DFT results

compound  system  theory  remark  result
the reaction NiI2* → NiI* + I* on Ni/Si-terminated NiSi(111)  -  harmonic transition-state theory on optB88-vdW//rev-vdW-DF2  the same calculation in rev-vdW-DF2 missed its lab check on barriers  log10(k_f/s⁻¹) at 200 °C 11.7; log10(k_f/s⁻¹) at 300 °C 11.8; log10(k_f/s⁻¹) at 400 °C 11.9; log10(k_rev/s⁻¹) at 300 °C, per site at unit coverages 7.1
BuPO3H2 adsorbed on bare W(110)  adsorbed without dissociation, 0.67/nm²  vdW-DF2  the same calculation in r2SCAN+rVV10 missed its lab check; at best metastable, as a reacted form is lower in r2SCAN+rVV10  E_ads (negative for stable adsorption) -1.16 eV
attack by H2O2, with retention of its O–O bond, that ruptures the Mo–O bond of a MoO2(OH)-OMoO2OH cluster representing MoO3 in aqueous medium  pathway with the entering group first bound to the metal, at 1 M etchant with 3 more explicit waters  ωB97M-V/SMD//B3LYP-D4  this method missed its lab check; includes the metal's uptake of water; the metal may hold too few waters; forms with a further bridge, which can be much lower, were left out  G_rel of the reactant complex (RC) at 25 °C, with the infinitely separated reactants set to zero 13.4 kJ/mol; ΔG of the first intermediate (bond unbroken, new non-aqua ligand on the metal) vs. separated reactants at 25 °C 27.6 kJ/mol; ΔG(IM2) relative to isolated reactants (bond unbroken, new metal-bound group other than H₂O, T = 25 °C) 33.5 kJ/mol; ΔG‡ for Mo-O bond cleavage via TS3 measured from the separated reactants at 25 °C 54.2 kJ/mol; Gibbs free energy of the product complex relative to the separated reactants at 25 °C 33.3 kJ/mol
single Ru adatom on a pseudomorphic Ir monolayer on Ru(0001)  -  r2SCAN+rVV10  functionals disagree on its spin; the added element's arrangement is assumed  adatom–Ir bond length (shortest) at the most stable site 2.48 Å; h_ad at the global-minimum site (zero at the clean surface's outermost atom) 1.92 Å; Bader charge at the most stable site 0.33 e; abs(μ_spin) on the adatom (Hirshfeld, lowest site) 2.31 Bohr magnetons; hcp−fcc hollow-site energy difference -0.134 eV
SiH3CH3* on Cu(111)  -  r2SCAN+rVV10//rev-vdW-DF2  the same calculation in rev-vdW-DF2 missed its lab check  adsorption energy (negative values indicate binding) -0.75 eV; formation energy taking CH4(g), SiH4(g) and H2(g) as reference states -0.49 eV
Ni(CO)4_ads → Ni(CO)3_ads + CO_ads on the Al/Ni-terminated (110) face of NiAl (areal density of preadsorbed Ni = 22.4 nm⁻²)  supercell area of 0.94 nm²  RPBE//rev-vdW-DF2  -  energy of the activated complex relative to the reactant in the gas phase -0.81 eV
N_O in amorphous In-Ga oxide (In:Ga = 1:2)  on a threefold-coordinated O site with Ga neighbors at 1.88, 1.91 and 1.95 Å in the pristine host  HSE06  a learned potential made the glass; not checked against measurements, and a related check on crystals missed; a single hole may be bound too weakly; one site in one model  transition level ε(0/+1) measured down from the CBM 1.09 eV; transition level ε(-1/0) measured down from the CBM 1.09 eV; transition level ε(0/+1) measured from the VBM 1.87 eV; transition level ε(-1/0) measured from the VBM 1.87 eV
gaseous Sb(NH2)3  name: triamidoantimony  binary-encounter-Bethe (BEB) theory on Hartree-Fock orbitals with an ωB97M-V threshold  not checked against measurements  maximum total electron-impact ionization cross section 11.9 Å²; position of the maximum in the electron ionisation cross-section 72 eV
tetragonal P42/nmc ZrO2 containing 6.25 Y atoms per 100 cation sites and 1.56 compensating vacancies per 100 O sites (dopants successively filling adjacent cation sheets normal to the polar phase's [010] direction)  Zr30Y2O63 cell at its equilibrium lattice parameters  r2SCAN  -  shortest pseudocubic lattice parameter 5.111 Å; intermediate edge length of the pseudocubic cell 5.113 Å; longest pseudocubic axis 5.209 Å
Be–Br pair (neutral atoms, isolated)  lowest-lying state found, measured from the free-atom dissociation limit  scalar-relativistic ωB97M-V  not checked against measurements  interaction energy at a separation of 0.35 Å 856.6 eV; interaction energy at a separation of 0.4 Å 623.7 eV; interaction energy at a separation of 0.45 Å 455.9 eV; interaction energy at a separation of 0.5 Å 337.0 eV; interaction energy at a separation of 0.6 Å 193.6 eV; interaction energy at a separation of 0.7 Å 119.2 eV
B on N's site in free-standing monolayer h-BN  -  r2SCAN+rVV10  such values missed their lab check  transition level ε(0/+1) measured from the VBM -0.44 eV; Fermi-level position of the +1/0 charge-state transition, with the vacuum level as zero -6.48 eV; transition level ε(-1/0) measured from the VBM 3.11 eV; Fermi-level position of the 0/-1 charge-state transition, with the vacuum level as zero -2.93 eV
wurtzite Al0.75Sc0.25N with Zn on 2.08% of the cation sites and Si on 2.08% of the cation sites  stress-free, one quasi-random Al34Sc12SiZnN48 cell  HSE06  this method missed its lab check  calculated band gap (counting any defect levels) 4.64 eV